DFT results

V_O near the orthorhombic HfO₂(100)/amorphous SiO₂ interface, z = 5.9 Å into a-SiO₂ (z = 0 at interface 2), bonding neighbors: 2 Si by r2SCAN (remark: one site in one model; a metastable level in HSE06; the same calculation in HSE06 missed its lab check) -> (+2/+1) charge transition level above the VBM of orthorhombic HfO₂ 1.50 eV, (+1/0) charge transition level above the VBM of orthorhombic HfO₂ 0.05 eV